First-principles data

With DFT (PBEsol), we obtain for polar Pca2₁ orthorhombic ZrO$_{2}$ ((011)-oriented film under +2% epitaxial (biaxial) strain, coherent switching by the shift-across (SA) path through Pbcm) (remark: not checked against measurements) a polarization switching barrier of 134.9 meV per formula unit and a P$_{s}$ along c (ΔP/2) of 69.5 μC/cm2.

Calculations on Ga-doped polar orthorhombic Hf$_{0.75}$Zr$_{0.25}$O$_{2}$ (Pca2₁) with Ga on 12.5% of cation sites and charge-compensating vacancies on 3.12% of O sites (stress-free, single Hf$_{21}$Zr$_{7}$Ga$_{4}$O$_{62}$ special quasirandom structure, lowest-barrier path found without constraints for polarization reversal in 32 formula units) with r2SCAN meta-GGA (remark: not checked against measurements) yield a polarization switching barrier of 49.7 meV per formula unit.

Calculations on S-substituted polar orthorhombic ZrO$_{2}$ (Pca2_1) with S on 6.25% of the anion sites (σ = 0, Zr$_{32}$O$_{60}$S$_{4}$ cell, lowest unconstrained +P → −P path found for 32 f.u.) with HSE06 on r2SCAN+rVV10 geometries (remark: not checked against measurements) yield a polarization switching barrier of 25.8 meV per formula unit.

Calculations on Y-doped polar orthorhombic Hf$_{0.25}$Zr$_{0.75}$O$_{2}$ (Pca2₁) with Y on 12.5% of cation sites and charge-compensating vacancies on 3.12% of O sites (σ = 0, Zr$_{21}$Hf$_{7}$Y$_{4}$O$_{62}$ SQS (one configuration), homogeneous P reversal through P4_2/nmc) with DFT-LDA (remark: not checked against measurements; a more distorted form of the stress-free polar phase is lower) yield a polarization switching barrier of 12.1 meV per formula unit, an E$_{reversed}$ − E$_{initial}$ (dopants fixed in place) of -8.4 meV per formula unit and a P$_{s}$ along c (ΔP/2) of 40.0 μC/cm2.

Calculations on Sc-doped polar orthorhombic Hf$_{0.25}$Zr$_{0.75}$O$_{2}$ (Pca2₁) with Sc on 6.25% of cation sites and charge-compensating vacancies on 1.56% of O sites (zero stress, single Zr$_{23}$Hf$_{7}$Sc$_{2}$O$_{63}$ SQS cell, homogeneous polarization switching with polar and spacer layers interchanged) with DFT-LDA (remark: not checked against measurements) yield a polarization switching barrier of 37.5 meV per formula unit, an E$_{reversed}$ − E$_{initial}$ (dopants fixed in place) of 14.6 meV per formula unit and a P$_{s}$ along c (ΔP/2) of 52.1 μC/cm2.

With HSE06 on r2SCAN+rVV10 geometries, we obtain for wurtzite AlN co-doped with Mg (16.7% of cation sites) and Zr (16.7% of cation sites) ((0001) film, in-plane biaxial strain -3%, a single quasi-random Al$_{32}$Mg$_{8}$Zr$_{8}$N$_{48}$ configuration, best (lowest) unconstrained path found for reversing P in 48 f.u.) (remark: not checked against measurements) a polarization switching barrier of 65.6 meV per formula unit.

Calculations on ZrO$_{2}$ (polar orthorhombic, No. 29) doped with Y on 6.25% of cation sites and H on 3.12% of anion sites (σ = 0, Zr$_{30}$Y$_{2}$O$_{62}$H$_{2}$ SQS (one configuration), homogeneous P reversal through P4_2/nmc) with r2SCAN+rVV10 (remark: not checked against measurements) yield a polarization switching barrier of 41.1 meV per formula unit, an E$_{reversed}$ − E$_{initial}$ (dopants fixed in place) of 17.5 meV per formula unit and a P$_{s}$ along c (ΔP/2) of 49.2 μC/cm2.

With DFT-LDA, we obtain for wurtzite-structure ZnO with 8.33% of its cation sites occupied by Ca ((0001) thin film, in-plane biaxial strain -1%, one Zn$_{44}$Ca$_{4}$O$_{48}$ quasirandom supercell, homogeneous ferroelectric switching along the path through the planar h-BN-like configuration) (remark: not checked against measurements) a polarization switching barrier of 285.7 meV per formula unit, an E$_{reversed}$ − E$_{initial}$ (dopants fixed in place) of 0.1 meV per formula unit and a P$_{s}$ along c (ΔP/2) of 88.4 μC/cm2.

With HSE06 on r2SCAN+rVV10 geometries, we obtain for Be-doped polar orthorhombic Hf$_{0.5}$Zr$_{0.5}$O$_{2}$ (Pca2₁) with Be on 3.12% of cation sites and charge-compensating vacancies on 1.56% of O sites ((001) thin film, in-plane biaxial strain +2%, one Zr$_{16}$Hf$_{15}$BeO$_{63}$ quasirandom supercell, homogeneous ferroelectric switching along the polar/spacer layer-exchange path) (remark: not checked against measurements; the path passes a structure below both polar states) a polarization switching barrier of 18.8 meV per formula unit.

With DFT-LDA, we obtain for polar orthorhombic (Pca21) Hf0.5Zr0.5O2 with Sc on 12.5% of the cation sites and compensating vacancies on 3.12% of the O sites ((001) film at 0% biaxial strain, one quasi-random Hf14Zr14Sc4O62 cell, lowest unconstrained path found for polarization reversal in 32 formula units) (remark: not checked against measurements) a polarization switching barrier of 16.8 meV per formula unit.

With HSE06 on r2SCAN+rVV10 geometries, we obtain for Nd-doped polar orthorhombic ZrO$_{2}$ (Pca2₁) with Nd on 6.25% of cation sites and charge-compensating vacancies on 1.56% of O sites ((111) film, in-plane biaxial strain 0%, a single quasi-random Zr$_{30}$Nd$_{2}$O$_{63}$ configuration, best (lowest) unconstrained path found for reversing P in 32 f.u.) (remark: not checked against measurements) a polarization switching barrier of 24.6 meV per formula unit.

Calculations on wurtzite GaN with Zn on 16.7% of the cation sites and Ti on 16.7% of the cation sites ((0001) film at +2% biaxial strain, one quasi-random Ga32Zn8Ti8N48 cell, uniform polarization reversal through the layered hexagonal structure) with DFT (PBEsol) (remark: not checked against measurements) yield a polarization switching barrier of 292.7 meV per formula unit, an E$_{reversed}$ − E$_{initial}$ (dopants fixed in place) of -0.8 meV per formula unit and a P$_{s}$ along c (ΔP/2) of 122.1 μC/cm2.

With r2SCAN meta-GGA, we obtain for Er-doped polar orthorhombic ZrO$_{2}$ (Pca2₁) with Er on 6.25% of cation sites and charge-compensating vacancies on 1.56% of O sites (+2% biaxially strained (111) film, disorder represented by a single Zr$_{30}$Er$_{2}$O$_{63}$ SQS, concerted polarization flip via Pbcm as the oxygens pass between cations from one side of their plane to the other) (remark: not checked against measurements) a polarization switching barrier of 159.6 meV per formula unit, an E$_{reversed}$ − E$_{initial}$ (dopants fixed in place) of -2.6 meV per formula unit and a P$_{s}$ along c (ΔP/2) of 72.2 μC/cm2.

With HSE06 on r2SCAN+rVV10 geometries, we obtain for wurtzite AlN with Hf on 2.08% of the cation sites and C on 2.08% of the anion sites (unstressed, one Al$_{47}$HfCN$_{47}$ SQS, uniform polarity inversion across the flat-layer hexagonal state) (remark: not checked against measurements) a polarization switching barrier of 213.6 meV per formula unit.

With r2SCAN meta-GGA, we obtain for Ba-doped polar orthorhombic Hf$_{0.5}$Zr$_{0.5}$O$_{2}$ (Pca2₁) with Ba on 3.12% of cation sites and charge-compensating vacancies on 1.56% of O sites ((001) film, in-plane biaxial strain 0%, a single quasi-random Zr$_{16}$Hf$_{15}$BaO$_{63}$ configuration, best (lowest) unconstrained path found for reversing P in 32 f.u.) (remark: not checked against measurements; the path passes a structure below both polar states) a polarization switching barrier of 26.0 meV per formula unit.

With HSE06 on r2SCAN+rVV10 geometries, we obtain for wurtzite AlN co-doped with Mg (8.33% of cation sites) and Zr (8.33% of cation sites) ((0001) film, in-plane biaxial strain +1%, a single quasi-random Al$_{40}$Mg$_{4}$Zr$_{4}$N$_{48}$ configuration, best (lowest) unconstrained path found for reversing P in 48 f.u.) (remark: not checked against measurements) a polarization switching barrier of 72.9 meV per formula unit.

Calculations on Lu-doped polar orthorhombic ZrO$_{2}$ (Pca2₁) with Lu on 6.25% of cation sites and charge-compensating vacancies on 1.56% of O sites (ε = +2% (biaxial), (111) film, Zr$_{30}$Lu$_{2}$O$_{63}$ SQS supercell, uniform P reversal along the tetragonal-mediated path) with HSE06 on r2SCAN+rVV10 geometries (remark: not checked against measurements; the tetragonal structure is distorted) yield a polarization switching barrier of 21.9 meV per formula unit.

Calculations on Pca2_1 HfO$_{2}$:Mg with 3.12% Mg on the cation sublattice and 1.56% compensating plus 1.56% uncompensated V_O on the O sublattice (stress-free, single Hf$_{31}$MgO$_{62}$ special quasirandom structure, lowest-barrier path found without constraints for polarization reversal in 32 formula units) with DFT (PBEsol) (remark: not checked against measurements; may be too high; a path that begins at a vacancy wasn't tried) yield a polarization switching barrier of 54.2 meV per formula unit.

With r2SCAN+rVV10, we obtain for Y-doped polar orthorhombic Hf$_{0.25}$Zr$_{0.75}$O$_{2}$ (Pca2₁) with Y on 6.25% of cation sites and charge-compensating vacancies on 1.56% of O sites (stress-free, single Zr$_{23}$Hf$_{7}$Y$_{2}$O$_{63}$ special quasirandom structure, lowest-barrier path found without constraints for polarization reversal in 32 formula units) (remark: not checked against measurements) a polarization switching barrier of 31.7 meV per formula unit.

With HSE06 on r2SCAN+rVV10 geometries, we obtain for wurtzite AlN co-doped with Sr (25% of cation sites) and Hf (25% of cation sites) (unstressed, one Al$_{24}$Sr$_{12}$Hf$_{12}$N$_{48}$ SQS, uniform polarity inversion across the flat-layer hexagonal state) (remark: not checked against measurements) a polarization switching barrier of 178.6 meV per formula unit.

Calculations on wurtzite AlN co-doped with Ca (8.33% of cation sites) and Ti (8.33% of cation sites) ((0001) thin film, in-plane biaxial strain +2%, one Al$_{40}$Ca$_{4}$Ti$_{4}$N$_{48}$ quasirandom supercell, homogeneous ferroelectric switching along the path through the planar h-BN-like configuration) with r2SCAN+rVV10 (remark: not checked against measurements) yield a polarization switching barrier of 232.7 meV per formula unit, an E$_{reversed}$ − E$_{initial}$ (dopants fixed in place) of 15.3 meV per formula unit and a P$_{s}$ along c (ΔP/2) of 116.7 μC/cm2.

Calculations on w-Al$_{0.75}$Sc$_{0.25}$N with 2.08% of the anion sites occupied by C and 2.08% by O (stress-free, single Al$_{36}$Sc$_{12}$CN$_{46}$O special quasirandom structure, lowest-barrier path found without constraints for polarization reversal in 48 formula units) with r2SCAN meta-GGA (remark: not checked against measurements) yield a polarization switching barrier of 66.9 meV per formula unit.

With r2SCAN+rVV10, we obtain for wurtzite Al$_{0.75}$Sc$_{0.25}$N co-doped with Mg (4.17% of cation sites) and Hf (4.17% of cation sites) (stress-free, single Al$_{32}$Sc$_{12}$Hf$_{2}$Mg$_{2}$N$_{48}$ special quasirandom structure, lowest-barrier path found without constraints for polarization reversal in 48 formula units) (remark: not checked against measurements) a polarization switching barrier of 69.6 meV per formula unit.

With r2SCAN meta-GGA, we obtain for hexagonal wurtzite Zn$_{0.67}$Mg$_{0.33}$O with 4.17% anion-site S doping (unstressed, one Zn$_{32}$Mg$_{16}$O$_{46}$S$_{2}$ SQS, uniform polarity inversion across the flat-layer hexagonal state) (remark: not checked against measurements) a polarization switching barrier of 78.8 meV per formula unit, an E$_{reversed}$ − E$_{initial}$ (dopants fixed in place) of 8.2 meV per formula unit and a P$_{s}$ along c (ΔP/2) of 80.5 μC/cm2.